Computed values

When Mg5HgS2Se2Te2 in P1 is calculated with PET-OMAD-S (machine-learned potential), the V/N is 27.4 Å^3/atom.